Q: What does transition-state theory on optB88-vdW//r²SCAN+rVV10 give for the reaction O-H* + HfCp(OMe)3 → O-Hf(C5H5)(OMe)2* + MeOH (HfCp(OMe)3 = (cyclopentadienyl)trimethoxohafnium) at a full inhibitor layer of butanethiol (bound by BuSH + OH* → C4H9S* + H2O; 3.3 per nm²), less one molecule per cell, on amorphous HfO2 film surface with an areal OH density of 6.7/nm² (in-plane cell area 1.19 nm², pressure of the gas 10 Pa) (remark: not checked against measurements; one patch of a glass that a learned potential made; with estimated vibrations)?
A: The kB T² d ln k/dT for the reaction from the adsorbed state at 250 °C is 0.61 eV, the common logarithm of the forward reaction rate coefficient (per second, from the adsorbed state) at 250 °C is 7.2, the log10 of the reverse rate constant in s⁻¹ at 250 °C is 12.7, the EA (Arrhenius) for volatile product desorption at 250 °C is 0.46 eV, the log10 k_des (k_des in s⁻¹) for the gaseous product at 250 °C is 12.6 and the log10 of the fraction of impinging molecules that react at 250 °C is -0.1.